First-principles data

DFT (LDA) predicts that Sb$_\text{Te}$ (site 2 of 2) in rhombohedral Pt$_{3}$Se$_{4}$Te$_{2}$ [#146] (1 of 8 replaced) has a near-Fermi-level density of states (DOS, window half-width ≈ 0.4 eV) of 0.328 states/eV per atom.

DFT-r2SCAN gives Sn$_\text{Ge}$ in tetragonal Ni$_{5}$GeSi [#123] (1 of 4 replaced) a near-Fermi-level density of states (DOS, window half-width ≈ 0.4 eV) of 0.437 states/eV per atom.

DFT-PBEsol gives Ti3Se [P1] (remark: doubtful: it relaxed to a cell whose proportions differ from the given one's by over 8%) a near-Fermi-level density of states (DOS, window half-width ≈ 0.4 eV) of 0.869 states/eV per atom.

DFT-PBEsol gives V$_\text{Ru}$ (q = 0) (next to 6 Ru and 8 Ti) in tetragonal ScTi$_{2}$Ru$_{3}$ [#123] (simulation box of 54 atoms) a near-Fermi-level density of states (DOS, window half-width ≈ 0.4 eV) of 0.434 states/eV per atom.

DFT-r2SCAN gives C$_\text{Al}$ (q = 0) in hexagonal TiMoAlC [#186] (simulation box of 32 atoms) a near-Fermi-level density of states (DOS, window half-width ≈ 0.4 eV) of 0.445 states/eV per atom.

DFT-PBEsol gives a neutral Au interstitial in PdAu3Al [C2/m] (30-atom cell) a near-Fermi-level density of states (DOS, window half-width ≈ 0.4 eV) of 0.304 states/eV per atom.

DFT-r2SCAN predicts that monoclinic NiPd$_{3}$Pt$_{4}$Sn$_{4}$ [#8] has a near-Fermi-level density of states (DOS, window half-width ≈ 0.4 eV) of 0.312 states/eV per atom.

mBEEF gives monoclinic Y$_{3}$Se [#12] a near-Fermi-level density of states (DOS, window half-width ≈ 0.4 eV) of 1.162 states/eV per atom.